Calculated properties

Compound, Symmetry, Case, Functional, Remark, Result
La2Ni2In, P4/mbm, -, DFT-PBE, -, density of states within about 0.2 eV of the Fermi level 0.657 states/eV per atom
1T-TiSe₂, P3̄m1, "2D slab, 2 layers thick", DFT (LDA), -, density of states within about 0.2 eV of the Fermi level 0.300 states/eV per atom
tetragonal FeTe, -, "2D slab, 2 layers thick", DFT-PBEsol, -, density of states within about 0.2 eV of the Fermi level 0.711 states/eV per atom; spin polarisation near the Fermi level 8.01 %; largest spin moment on one atom 1.981 μB
CdIn₂, C2/m, -, PBE+D3, doubtful, density of states within about 0.2 eV of the Fermi level 0.479 states/eV per atom; mean Fermi velocity 11.22 10⁵ m/s